Simulation summary

We ran CCSD(T) with measured sublimation enthalpies on the reaction MoCl5(gas) + 5/3 NH3(gas) ⟶ Mo(solid) + 5/6 N2(gas) + 5 HCl(gas) and found that its enthalpy change of the reaction at 298 K is -0.19 eV.
We ran ωB97M-V with measured sublimation enthalpies on the reaction Ru(Me-amd)2(CO)2(g) + 2 H2(g) → Ru(s) + 2 CH3CHNCH3(g) + C2H2(g) + 2 CO(g) + 2 NH3(g) (Me-amd: N,N'-dimethylacetamidinate) (remark: this method missed its lab check) and found that its enthalpy change of the reaction at 298 K is 2.14 eV.